1. AgAl8Co6Ir (Pm-3m, No. 221): r²SCAN (remark: doubtful: it includes the strain energy of another functional's geometry) ΔE_mix vs. Im-3m Co3AgAl4 and Im-3m Co3IrAl4 -1.249 meV atom⁻¹